Computed values

formula, space group, case, theory, mean nearest-neighbour distance [Å], "⟨dNN⟩ (Pb site, 4-fold coordination) [Å]"
CdPb3O4, P4mm, on the lattice of CdSn3O4, PBE+D3(BJ), 2.255, 2.305